DFT results

According to r²SCAN, Al3B10Mo2 (R-3m) has a volume per atom of 9 Å³ per atom.

According to r2SCAN+rVV10, Li2Ag5F (R-3m) has a mass density of 8.21 g cm⁻³, a cohesive energy (E_coh) of 3.30 eV per atom and a DOS at the Fermi level of 0.198 per eV per atom.